{"formula": "LaCu2Si2", "sg": "I4/mmm", "xc": "RPBE + Boltzmann transport", "remark": "the same calculation in r2SCAN missed its lab check", "electron-phonon resistivity at 373 K along [100] [uOhm cm]": 16.3, "phonon-limited electrical resistivity along c at 373 K [uOhm cm]": 15.7, "orientationally averaged phonon-limited resistivity at 373 K [uOhm cm]": 16.1}
{"formula": "CaAg2", "sg": "Imma", "xc": "r²SCAN + Boltzmann transport", "remark": "this method missed its lab check", "electron-phonon resistivity at 373 K along [100] [uOhm cm]": 7.22, "phonon-limited electrical resistivity along b at 373 K [uOhm cm]": 13.3, "phonon-limited electrical resistivity along c at 373 K [uOhm cm]": 10.1, "orientationally averaged phonon-limited resistivity at 373 K [uOhm cm]": 9.61}